r²SCAN run on CaScPd6Ge [R-3m, No. 166], non-spin-polarized finished: volume = 17.4 Å³/atom
r²SCAN run on LiTaIrIn [F-43m, No. 216] finished: net moment = 0.00 μB/atom
HSE run on RbSiON [Pca2_1, No. 29] finished: calculated band gap = 5.37 eV
r²SCAN run on CaCo3Si2 [Imma, No. 74] finished: calculated band gap = 0.00 eV
r²SCAN run on UB12 [Fm-3m, No. 225] finished: density = 5.93 g/cm³, energy above competing phases = -61 meV/atom, cohesive energy = 6.41 eV/atom, states at Fermi level = 0.28 per eV per atom; vs measured: density 5.65 g/cm³ (face-centred cubic)
r²SCAN run on LiSrGaN2 [P3m1] finished: density = 5.00 g/cm³, energy above competing phases = 90 meV/atom, cohesive energy = 3.82 eV/atom; vs measured: LiSrGaN2 (monoclinic): density 4.914 g/cm³ (173 K, calculated from X-ray cell)
GGA-PBE run on K2PtBr4 [P4/mmm, No. 123], compare: mixture finished: band gap in PBE = 1.46 eV
r²SCAN run on LaV2OF5 [Fdd2, No. 43] finished: energy of formation = -3.35 eV/atom